Simulation summary

| crystal | space group | case | method | remark | heat of formation [eV per atom] |
|---|---|---|---|---|---|
| ordered PbGe₀.₅Si₀.₅S₄ | #12 | - | SCAN+rVV10 | doubtful: it includes the strain energy of another functional's geometry | -0.11 |
| MgYPdGa | F-43m | - | r2SCAN+D3(BJ) | - | -0.68 |
| TlHgRhI₆ | #149 | - | HSE06 | - | -0.53 |
| ordered CaHf₀.₅Zr₀.₅Sb₂ | #10 | - | LDA | doubtful: it includes the strain energy of another functional's geometry | -0.82 |
| magnesium boronitride | #123 | - | HSE06 | - | -0.85 |
| ordered Ba₀.₅Sr₀.₅O₂ | #47 | 1 + 1 superlattice | PBEsol | - | -1.92 |
| Sr₂AgZn | #225 | - | LDA | - | -0.19 |
| Mn2CoGa | F-43m | - | OFR2 | doubtful: the run may have ended in a false, metastable or unconverged electronic or spin state | -0.05 |